Calculated properties

At the r²SCAN level, Ir2RhCu in Pmm2 shows a resistivity at 300 K of 13 μΩ cm.
According to WC, Ag3Al in Pmm2 (on the lattice of Ag3In) (remark: doubtful: the cells may differ in a second way, such as a distortion that only some of them made, so their differences needn't come from the stated change) has a mean Fermi velocity of 9.303 10⁵ m/s.
At the r²SCAN level, In4AsSb3 in I-42m shows a volume of 33 Å³ per atom.
At the PBEsol level, Pt5Ru in C2/m, No. 12 shows a lowest optical phonon at the zone centre (negative if imaginary) of 87.32 cm⁻¹.